Simulation summary

Q: What does PBE+D3(BJ) give for AsHfI in P3m1 (biaxial ε_∥ = +2%, (0001) plane)?
A: The computed band gap E_g is 1.26 eV.

Q: What does DFT-PBE give for TaZrCN in R3m?
A: The average DOS within approximately ±0.2 eV of the Fermi level is 0.296 states/eV per atom and the ⟨v_F⟩ is 7.631 10⁵ m/s.

Experimentally, unstrained BeSe (adamantine, F-43m) has a band gap of 4.3 eV (300 K).
Q: What does GW (G0W0@PBE) give for B3 beryllium selenide (shear strain of +1.5% between the [110] and [001] directions)?
A: The computed band gap E_g is 3.67 eV.

Q: What does MACE-MPA-0 (machine-learned potential) give for the sodium tantalum sulfide NaTaS3 in C2/m (at 2 GPa)?
A: The cell volume per atom is 21.4 Å³/atom.

Experimentally, unstrained BaTiO3 (tetragonal, P4mm) has a smallest direct gap of 3.13 eV (single crystal, 298 K, from k^2 extrapolation, optical absorption edge).
Q: What does GW (G0W0@LDA) give for rhombohedral barium metatitanate (biaxial ε_∥ = -1%, (0001) plane)?
A: The computed minimum direct band gap is 4.130 eV.

Q: What does DFT (LDA) give for cubic cesium thallium trichloride in Fm-3m (uniaxial [111] strain of +1.5%)?
A: The cell volume per atom is 31.6 Å³/atom.

Task: estimate the PET-OMAD-S (machine-learned potential) result for CNTiV in R3m.
Answer: heat of formation -1.19 eV atom⁻¹

When Ta2O5 (α (tetragonal)) at ambient pressure is measured, the density is 8.37 g/cm³ (296 K).
Q: What does DFT-PBEsol give for Ta2O5 (ditantalum pentoxide) in I4/mmm (at 2.5 GPa)?
A: The unit-cell parameter a is 5.239 Å, the lattice parameter c is 9.481 Å, the calculated density is 5.641 g/cm3, the average nearest-neighbor distance is 1.899 Å, the distance from oxygen to the closest atom in its first coordination shell is 1.874 Å and the longest O bond length in the first coordination shell is 1.918 Å.

Q: What does DFT-PBE give for Zr3O in P6322 (remark: doubtful: the average over energy may be far from the value at the Fermi level itself, and can even change the other way)?
A: The average DOS within approximately ±0.2 eV of the Fermi level is 0.694 states/eV per atom.

Q: What does PW91 give for CN4Si2 in Aea2 (biaxial ε_∥ = -2.4%, (001) plane)?
A: The cell volume per atom is 12.9 Å³/atom.

Task: estimate the optB88-vdW result for cubic strontium chromite (remark: doubtful).
Answer: average DOS within approximately ±0.4 eV of the Fermi level 0.523 states/eV per atom

Task: estimate the HSE06@PBE result for an ultrathin sheet of MoSSe3Te2W2 (biaxially strained in plane by +1.5%).
Answer: computed band gap E_g 1.72 eV